1. In2GaAlAs3P (space group Cm): PET-OMAD-S (machine-learned potential) transverse speed of sound in a polycrystal 2.490 km/s, elastic Debye temperature 284.0 K
2. Co₃NiHfZrSi₄ (space group P2, no. 3): MACE-MPA-0 (machine-learned potential) transverse speed of sound in a polycrystal 3.552 km/s, elastic Debye temperature 493.8 K
3. ordered K₀.₇₅Na₀.₂₅Au₂ (space group P3m1, no. 156): PET-MAD-S 1.6 (machine-learned potential) transverse speed of sound in a polycrystal 1.452 km/s, elastic Debye temperature 172.5 K
4. ordered In₀.₇₅Ga₀.₂₅P₀.₅As₀.₅ (space group Fmm2, no. 42): SevenNet-0 (machine-learned potential) transverse speed of sound in a polycrystal 2.162 km/s, elastic Debye temperature 242.2 K
5. Si₂GeS₆ (space group C2, no. 5): PET-OMAD-S+D3(BJ) (machine-learned potential) transverse speed of sound in a polycrystal 2.343 km/s, elastic Debye temperature 285.8 K
6. Na₂LiRh₃O₆ (space group C2/m, no. 12): SevenNet-l3i5 (machine-learned potential) transverse speed of sound in a polycrystal 2.868 km/s, elastic Debye temperature 432.7 K
7. MgCdHgTe₃ (space group Imm2, no. 44): PBEsol transverse speed of sound in a polycrystal 1.499 km/s, elastic Debye temperature 154.8 K
8. Ag₃LiCd₂ (space group P-3m1, no. 164): PET-OMat-S (machine-learned potential) transverse speed of sound in a polycrystal 1.244 km/s, elastic Debye temperature 158.3 K
9. ordered Li₄Si₀.₅Ge₀.₅O₄ (space group Amm2, no. 38): PBE transverse speed of sound in a polycrystal 4.377 km/s, elastic Debye temperature 682.0 K
10. Ti₄Fe₅CoGa₂ (space group Amm2, no. 38): SevenNet-0 (machine-learned potential) transverse speed of sound in a polycrystal 2.595 km/s, elastic Debye temperature 368.3 K
11. Cs₂SrPbF₆ (space group Fm-3m, no. 225): PBE transverse speed of sound in a polycrystal 1.885 km/s, elastic Debye temperature 220.6 K
12. IrPd (space group P4/mmm): PBE transverse speed of sound in a polycrystal 2.620 km/s, elastic Debye temperature 355.1 K
13. In₃AsP₂ (space group Cmc2₁, no. 36): PET-OMAD-S (machine-learned potential) transverse speed of sound in a polycrystal 2.350 km/s, elastic Debye temperature 262.7 K
14. HfTiZrNbO₈ (space group P2, no. 3): SevenNet-l3i5 (machine-learned potential) transverse speed of sound in a polycrystal 2.435 km/s, elastic Debye temperature 343.9 K
15. ScInGa₂O₆ (space group Cm, no. 8): MACE-MPA-0 (machine-learned potential) transverse speed of sound in a polycrystal 3.349 km/s, elastic Debye temperature 480.2 K
16. ordered Al₀.₂₅In₀.₇₅P₀.₂₅As₀.₅Sb₀.₂₅ (space group Amm2, no. 38): PET-OMat-S (machine-learned potential) transverse speed of sound in a polycrystal 1.641 km/s, elastic Debye temperature 192.8 K
17. Mg2TiGeO6 (space group R3): MACE-MPA-0 (machine-learned potential) transverse speed of sound in a polycrystal 4.401 km/s, elastic Debye temperature 669.6 K
18. Sn₄HfGe₃N₈ (space group Pm, no. 6): PET-OMat-S (machine-learned potential) transverse speed of sound in a polycrystal 2.753 km/s, elastic Debye temperature 368.5 K
19. Ni3PtAs8 (space group R-3): PET-OMat-S (machine-learned potential) transverse speed of sound in a polycrystal 2.587 km/s, elastic Debye temperature 336.1 K
20. Cd2SiGeAs4 (space group I-4): PBE transverse speed of sound in a polycrystal 2.377 km/s, elastic Debye temperature 267.0 K
21. Ba₂SnO₄ (space group Pbam, no. 55): PBE transverse speed of sound in a polycrystal 2.370 km/s, elastic Debye temperature 305.5 K
22. Na3LiGe8N12 (space group Cm): PET-OMat-S (machine-learned potential) transverse speed of sound in a polycrystal 4.121 km/s, elastic Debye temperature 589.3 K
23. Cr2TaNbO8 (space group C222): MACE-MPA-0 (machine-learned potential) transverse speed of sound in a polycrystal 3.361 km/s, elastic Debye temperature 483.8 K
24. Al₂InN₃ (space group Cmc2₁, no. 36): r2SCAN transverse speed of sound in a polycrystal 4.591 km/s, elastic Debye temperature 666.6 K